DFT results

MgO [Fm-3m], Fe on Mg's site, charge -1, spin 3/2, about D2h symmetry, nucleus: O with 5 Mg at 2.00 to 2.08 Å and 1 Fe at 2.23 Å, 2.23 Å from the atom with the most spin, mean of 4 alike by HSE06 (remark: the sign means little, as η is near 1) => quadrupole coupling eQVzz/h of ¹⁷O -0.29 MHz, field-gradient asymmetry η 0.97
baddeleyite-type HfO2, Zr_Hf–Ti_Hf pair, charge -2, spin 1, about C1 symmetry, nucleus: O with 3 Hf at 2.09 to 2.21 Å and 1 Ti at 2.26 Å, 2.26 Å from the atom with the most spin by r2SCAN on HSE06 geometries => quadrupole coupling eQVzz/h of ¹⁷O 0.39 MHz, net spin on the atom (in its Voronoi cell) 0.038 electrons
ZnGaInO4 [P2/m], N_O–N_O pair, Ga and Zn ordered in rows, charge +1, spin 1/2, on the O site with 2 Ga and 2 Zn at a mean 1.99 Å and the O site with 2 Ga and 2 Zn at a mean 1.99 Å, about C2h symmetry, nucleus: O with 2 Ga at 1.88 to 2.16 Å and 2 Zn at 1.97 to 1.99 Å, 3.32 Å from the atom with the most spin, mean of 4 alike by HSE06 (remark: the sign means little, as η is near 1) => quadrupole coupling eQVzz/h of ¹⁷O 2.56 MHz, field-gradient asymmetry η 0.93
hexagonal La2O3, Ti_La defect, charge 0, spin 1/2, about Cs symmetry, nucleus: O with 1 Ti at 1.98 Å and 3 La at 2.36 to 2.37 Å, 1.98 Å from the atom with the most spin by PBEsol on HSE06 geometries (remark: the sign means little, as η is near 1) => quadrupole coupling eQVzz/h of ¹⁷O -1.77 MHz
low quartz (SiO2), S_O–Mg_Si pair, charge -1, spin 1/2, about C1 symmetry, nucleus: O with 2 Si at 1.61 to 1.62 Å, 3.17 Å from the atom with the most spin by r2SCAN on HSE06 geometries => quadrupole coupling eQVzz/h of ¹⁷O -5.28 MHz, net spin on the atom (in its Voronoi cell) 0.024 electrons
antiferrodistortive TiSrO3, Pd_Ti defect, charge -1, spin 1/2, about C1 symmetry, nucleus: O with 1 Ti at 1.89 Å, 1 Pd at 2.00 Å and 4 Sr at 2.63 to 2.89 Å, 2.0 Å from the atom with the most spin by r2SCAN on HSE06 geometries (remark: some of the distortion may be the host's own) => quadrupole coupling eQVzz/h of ¹⁷O -5.23 MHz, net spin on the atom (in its Voronoi cell) 0.012 electrons
ordered Hf0.5Zr0.5O2 [Pc], W_Hf defect, polar orthorhombic phase, Hf and Zr in alternate (001) planes, charge -1, spin 3/2, about C1 symmetry, nucleus: O with 1 Hf at 2.03 Å and 2 Zr at 2.03 to 2.14 Å, 2.8 Å from the atom with the most spin by HSE06 (remark: the sign means little, as η is near 1) => quadrupole coupling eQVzz/h of ¹⁷O 0.77 MHz, field-gradient asymmetry η 0.99
HfSiO4 [I41/amd], Al on Si's site next to Si on Hf's site, charge 0, spin 1/2, about C1 symmetry, nucleus: O with 1 Si at 1.63 Å and 2 Hf at 2.13 to 2.24 Å, 4.92 Å from the atom with the most spin by PBEsol on HSE06 geometries (remark: a lower, rearranged state exists; the sign means little, as η is near 1) => quadrupole coupling eQVzz/h of ¹⁷O -2.44 MHz
alpha-Al2O3, Zr_Al–Y_Al pair, charge 0, spin 1/2, about C3 symmetry, nucleus: O with 3 Al at 1.83 to 1.98 Å and 1 Zr at 2.05 Å, 2.05 Å from the atom with the most spin, mean of 3 alike by HSE06 (remark: the sign means little, as η is near 1) => quadrupole coupling eQVzz/h of ¹⁷O 2.63 MHz, field-gradient asymmetry η 0.91
monoclinic ZrO2 [P21/c], Nb on Zr's site next to interstitial F, charge -1, spin 1/2, about C1 symmetry, nucleus: O with 1 Nb at 1.99 Å and 2 Zr at 2.07 to 2.08 Å, 1.99 Å from the atom with the most spin by r2SCAN on HSE06 geometries => quadrupole coupling eQVzz/h of ¹⁷O 2.18 MHz, net spin on the atom (in its Voronoi cell) 0.034 electrons
wurtzite ZnO [P63mc], Li_i–Cu_Zn pair, charge +1, spin 1/2, about C1 symmetry, nucleus: O with 1 Cu at 1.87 Å and 3 Zn at 1.97 to 2.00 Å, 1.87 Å from the atom with the most spin by r2SCAN on HSE06 geometries => quadrupole coupling eQVzz/h of ¹⁷O -1.48 MHz, net spin on the atom (in its Voronoi cell) 0.080 electrons
rutile SnO2 [P42/mnm], Nb on Sn's site next to Zn on Sn's site, charge +1, spin 1, about C1 symmetry, nucleus: O with 2 Sn at 2.20 to 2.21 Å and 1 Zn at 2.22 Å, 2.88 Å from the atom with the most spin by r2SCAN on HSE06 geometries => quadrupole coupling eQVzz/h of ¹⁷O -11.5 MHz, net spin on the atom (in its Voronoi cell) 0.822 electrons
bixbyite In2O3 [Ia-3], Cd on In's site, charge 0, spin 1/2, on the In site with 6 O at a mean 2.19 Å, about C2 symmetry, nucleus: O with 1 Cd at 2.14 Å and 3 In at 2.19 to 2.24 Å, with the most spin, mean of 2 alike by r2SCAN on HSE06 geometries => quadrupole coupling eQVzz/h of ¹⁷O -4.19 MHz, net spin on the atom (in its Voronoi cell) 0.214 electrons
ZrSiO4 [I41/amd], P on Si's site next to a vacancy of O, charge 0, spin 1/2, about Cs symmetry, nucleus: O with 1 Si at 1.63 Å and 2 Zr at 2.16 to 2.19 Å, 2.16 Å from the atom with the most spin by r2SCAN on HSE06 geometries => quadrupole coupling eQVzz/h of ¹⁷O -2.82 MHz, net spin on the atom (in its Voronoi cell) 0.058 electrons
monoclinic Ga2O3, Sn_Ga–Mg_Ga pair, charge +1, spin 1/2, on the Ga site with 6 O at a mean 2.00 Å and the Ga site with 6 O at a mean 2.00 Å, about C1 symmetry, nucleus: O with 3 Ga at 1.84 to 1.96 Å, 3.03 Å from the atom with the most spin by r2SCAN on HSE06 geometries => quadrupole coupling eQVzz/h of ¹⁷O 4.20 MHz, net spin on the atom (in its Voronoi cell) 0.042 electrons
cubic Y2O3 [Ia-3], Al on Y's site next to interstitial H, charge +2, spin 1/2, on the Y site with 6 O at a mean 2.28 Å, about C1 symmetry, nucleus: O with 3 Y at 2.25 to 2.35 Å, with the most spin by r2SCAN on HSE06 geometries => quadrupole coupling eQVzz/h of ¹⁷O -13.1 MHz, net spin on the atom (in its Voronoi cell) 0.750 electrons
w-AlN, Zr_Al–O_N pair, charge -1, spin 1/2, about Cs symmetry, nucleus: O with 3 Al at 1.78 to 1.96 Å and 1 Zr at 2.11 Å, part of the defect, 2.11 Å from the atom with the most spin by DD-PBE0 on HSE06 geometries (remark: the sign means little, as η is near 1) => quadrupole coupling eQVzz/h of ¹⁷O -2.55 MHz